Computed values

Crystal & Symmetry & System & Theory & Remark & Zirconium-91 principal hyperfine coupling (smallest in magnitude) [MHz] & ⁹¹Zr hyperfine interaction tensor eigenvalue of second-largest magnitude [MHz] & A(⁹¹Zr) principal value (largest in magnitude) [MHz] \\
\hline
monoclinic ZrO2 & P21/c & F on O's site next to interstitial F, charge -1, spin 1/2, on the O site with 3 Zr at a mean 2.09 Å, about C1 symmetry, nucleus: Zr with 7 O at 2.05 to 2.21 Å, 4.08 Å from the atom with the most spin & HSE06 & hardly checked against measurements for such a metal; much of the isotropic part may be the PAW potential's error; the isotropic part is numerically unsure by about 3 MHz; the orbital term is left out, and may be large; the isotropic part lacks core polarization & -5.05 & -6.15 & -7.24 \\